## MAX-phase Zr2InN
HSE06 results
cell volume per atom: 17 Å³/atom

## Sc4CoRu3C8 [I-42m]
HSE06 results
cell volume per atom: 11 Å³/atom

## Mo3C [Pnma]
r²SCAN+rVV10 results
cell volume per atom: 13 Å³/atom

## ZrSnPtSe6 [P3m1], +3% (0001) biaxial strain
rVV10 results
cell volume per atom: 26 Å³/atom